Computed values

Task: estimate the DFT-PBEsol result for Pt₂Ni₂NbTa (space group Pmm2, #25).
Answer: mean distance from Ta to its 12 nearest neighbours 2.721 Å